Computed values

r²SCAN gives RbLiZrS$_{3}$ [P2$_{1}$/m, No. 11] an enthalpy of formation of -1.73 eV per atom. r²SCAN+rVV10 predicts that InSn$_{3}$Se$_{4}$ [P4/mmm, No. 123] has an enthalpy of formation of -0.46 eV per atom. r²SCAN predicts that Sc7Pd2Se2 [Imm2] has an enthalpy of formation of -1.02 eV per atom. r²SCAN predicts that K$_{2}$GeF$_{8}$ [C2/m, No. 12] has an enthalpy of formation of -2.44 eV per atom. r²SCAN predicts that Cu$_{2}$PS$_{3}$ [Imm2, No. 44] has an enthalpy of formation of -0.28 eV per atom. r²SCAN predicts that Y$_{5}$ZrAs$_{6}$ [C2/m, No. 12] has an enthalpy of formation of -1.73 eV per atom. r²SCAN+rVV10 gives C$_{6}$H$_{15}$N$_{3}$O$_{7}$ [C2/c, No. 15] an enthalpy of formation of -0.55 eV per atom. r²SCAN+rVV10 predicts that C$_{5}$H$_{5}$NO$_{3}$SZn [P2$_{1}$/c, No. 14] has an enthalpy of formation of -0.46 eV per atom. r²SCAN+rVV10 predicts that SrAg$_{2}$GeSe$_{4}$ [Pmn2$_{1}$, No. 31] has an enthalpy of formation of -0.72 eV per atom. r²SCAN predicts that Y3Mg3RhZn2 [P-62m] has an enthalpy of formation of -0.39 eV per atom. r²SCAN+rVV10 predicts that KZnSbTe$_{3}$ [P2$_{1}$/m, No. 11] has an enthalpy of formation of -0.57 eV per atom. r²SCAN gives Sc$_{3}$NS$_{2}$ [Immm, No. 71] an enthalpy of formation of -2.04 eV per atom. r²SCAN gives SrPtAu [Imma] an enthalpy of formation of -0.80 eV per atom. r²SCAN gives Y$_{8}$Ge$_{5}$Se [I-4, No. 82] an enthalpy of formation of -1.10 eV per atom. r²SCAN gives ZrCoPdAl [F-43m] an enthalpy of formation of -0.65 eV per atom. r²SCAN gives LaMg3Ag2 [P6/mmm] an enthalpy of formation of -0.23 eV per atom. r²SCAN predicts that SrAu2Al2 [I4/mmm] has an enthalpy of formation of -0.61 eV per atom. r²SCAN predicts that CrMnZn [Imm2, No. 44] has an enthalpy of formation of -0.08 eV per atom. r²SCAN gives YIrGa4 [Cmcm] an enthalpy of formation of -0.65 eV per atom. r²SCAN gives Hf$_{2}$TaRu$_{5}$B$_{2}$ [P4/mbm, No. 127] an enthalpy of formation of -0.75 eV per atom. r²SCAN+U predicts that Mg$_{2}$FeIrO$_{6}$ [R3, No. 146] has an enthalpy of formation of -1.94 eV per atom. r²SCAN gives MoGeSi [P4/nmm, No. 129] an enthalpy of formation of -0.31 eV per atom. r²SCAN predicts that Pd$_{4}$CuAu$_{3}$ [I4/mmm, No. 139] has an enthalpy of formation of -0.09 eV per atom. r²SCAN predicts that La$_{5}$Ni$_{2}$In$_{4}$ [Pbam, No. 55] has an enthalpy of formation of -0.57 eV per atom.